| Compound | Space group | System | Functional | Maximum power factor divided by relaxation time at 300 K [×10¹⁰ W/(m K² s)] | Maximum power factor divided by relaxation time at 600 K [×10¹⁰ W/(m K² s)] | Maximum power factor divided by relaxation time at 900 K [×10¹⁰ W/(m K² s)] |
|---|---|---|---|---|---|---|
| Sr2P2S6 | P21/c | electrons | r2SCAN + spin-orbit coupling | 9.2 | 20 | 23 |